W₂Ta in I4/mmm, no. 139
functional: DFT-r2SCAN
abs. cross section per particle volume (small sphere in water, 400–700 nm): 12 μm²/μm³
abs. cross section per particle volume (small sphere in water, 700–1350 nm): 4.4 μm²/μm³

RaHfF6 in R-3m
functional: DFT-r2SCAN
average volume per atom: 16.2 Å³ per atom

SnInBiO₆ in P4₂nm, no. 102
functional: r2SCAN shifted to the HSE06 gap
long-wavelength refractive index: 2.17
electronic dielectric constant: 4.69
n at 589 nm: 2.41
long-wavelength birefringence: 0.060
birefringence value (Δn) at λ = 589 nm: 0.125
energy at which direct absorption first reaches 1 per micrometre: 2.03 eV

K5H3Br2 in C2/m
functional: r2SCAN+rVV10
Br-site Vzz: -0.72 ×10²¹ V/m²
Br quadrupolar asymmetry parameter ηQ: 0.87
Br quadrupolar coupling constant CQ (absolute value): 5.38 MHz
highest nuclear quadrupole resonance frequency of bromine: 3.01 MHz

CuPdBa in P6̄m2, no. 187
functional: DFT-r2SCAN
position of the reflectivity dip: 400 nm
reflectivity at the dip: 41 %

NaNi2AtO6 in R3
functional: r2SCAN+U
Bader volume averaged over Na sites: 7.5 Å³
Bader volume averaged over Ni sites: 9.1 Å³
Bader volume averaged over At sites: 11.9 Å³
Bader volume averaged over O sites: 13.1 Å³

Y2CuGe2O8 in Cm
functional: DFT-r2SCAN
stiffness coefficient c46: -31.9 GPa

K2UB2O7 in C2/c
functional: r2SCAN shifted to the HSE06 gap
energy at which direct absorption first reaches 1 per micrometre: 4.62 eV
calculated absorption onset relative to the band gap: 0.37 eV
energy at which direct absorption first reaches 10 per micrometre: 5.09 eV
α at 589 nm (direct transitions only): 0.00 per μm
ideal solar conversion efficiency of a 0.5 micron thick PV cell without phonon-assisted absorption: 0.0 %